Calculated properties

Task: estimate the PBEsol ΔSCF on r2SCAN+rVV10 geometries result for an O atom (in CH4GaO; bonded to H and Ga, and to Ga of the surface) of the adsorbed product of the step O-GaMe2* + H2O → O-GaMe(OH)* + CH4 (earlier: GaMe3 binds at O-H and loses Me as CH4) on amorphous InGaZnO4 with a surface OH density of 6.9 nm⁻² (coverage 0.86 per nm²) (remark: its lab check passed, but had no case like this; one small patch, and a learned potential made the glass; the surface is metastable, as it has a lower form; the product may have lower forms).
Answer: oxygen 1s ionisation energy referred to the adsorbate-free surface's vacuum level after calibration against a single measured line 537.59 eV and O 1s relative binding energy (substrate line set to zero) 2.95 eV